DFT results

PBEsol run on GaTaSi₂ (space group R3m, no. 160), external pressure of 8 GPa finished: density of electronic states g(E) within roughly 0.2 eV on either side of the Fermi level = 0.530 states/eV per atom, average Fermi velocity = 3.977 10⁵ m/s
TPSS run on ZrTa (space group P4/mmm, no. 123) finished: formation energy per atom = 0.22 eV/atom
LDA run on InBiO₄ (space group Cmcm, no. 63) finished: volume per atom = 14.7 Å³ per atom
PBEsol run on kagome LuMn₆Sn₆ (space group P6/mmm, no. 191), alternating spin-up and spin-down (0001) planes (remark: doubtful: it includes the strain energy of another functional's geometry) finished: energy difference ΔE with respect to the ferromagnetically initialised state = 41.69 meV per Mn atom
HSE06@PBE run on ZnSe, +1% (001) biaxial strain finished: theoretical band gap = 2.28 eV; vs experiment: unstrained ZnSe (zincblende, F-43m): band gap = 2.7 eV (298 K)
r²SCAN run on LuTiSi₂O₇ (space group C2/c, no. 15) finished: density = 4.986 g cm⁻³, average nearest-neighbour interatomic distance = 1.717 Å, a = 10.23 Å, b-axis length = 8.641 Å, lattice constant c = 6.605 Å, conventional unit-cell parameter β = 116.8 °
PBE run on TaWMoRu (space group F-43m) finished: theoretical band gap = 0.00 eV
HSE06 run on GeSi3 (space group P-4m2) finished: theoretical band gap = 0.96 eV
rev-vdW-DF2 run on Si₈C₇Ge (space group P3m1, no. 156) finished: a = 3.071 Å, lattice constant c = 23.48 Å, density = 3.302 g cm⁻³, average nearest-neighbour interatomic distance = 1.924 Å
r²SCAN run on ScH₂F (space group P4/mmm, no. 123) finished: density = 1.809 g cm⁻³, average nearest-neighbour interatomic distance = 1.957 Å, a = 3.877 Å, lattice constant c = 4.029 Å, mean Sc-site bond distance (CN = 4) = 1.938 Å
r²SCAN run on TiSi₂O₆ (space group C222, no. 21), under biaxial strain of +1.5% in the (001) plane, other dimensions fixed finished: electron band mass = 3.32 m₀
LDA run on Mg₃GaN (space group Pm3̄m, no. 221) finished: density of electronic states g(E) within roughly 0.2 eV on either side of the Fermi level = 0.287 states/eV per atom
AM05 run on GeSi₂ (space group Cm, no. 8), external pressure of 4 GPa (remark: doubtful) finished: electron band mass = 0.28 m₀
PBEsol run on AlGa3P4 (space group P-43m), -1.5% biaxial strain in the (001) plane (remark: without LO-TO splitting) finished: highest phonon wavenumber at q = 0 (without LO–TO splitting) = 442 1/cm
PET-MAD-S 1.6 (machine-learned potential) run on rocksalt SiC (space group Fm3̄m, no. 225) finished: E − E(R3m) = 794.1 meV atom⁻¹
SevenNet-0 (machine-learned potential) run on GaAl₂As₃ (space group P3m1, no. 156) finished: bulk elastic modulus = 65 GPa